First-principles data

According to HSE06 hybrid DFT, monoclinic Sc$_{3}$InO$_{6}$ [#7] (remark: doubtful: it includes the strain energy of another functional's geometry) has a ΔH$_{mix}$ relative to In$_{2}$O$_{3}$ (Pbcn) and Sc$_{2}$O$_{3}$ (Pbcn) of 7.856 meV per atom. At the HSE06 hybrid DFT level, monoclinic ScIn$_{3}$O$_{6}$ [#7] (remark: doubtful: it includes the strain energy of another functional's geometry) shows a ΔH$_{mix}$ relative to In$_{2}$O$_{3}$ (Pbcn) and Sc$_{2}$O$_{3}$ (Pbcn) of 8.942 meV per atom.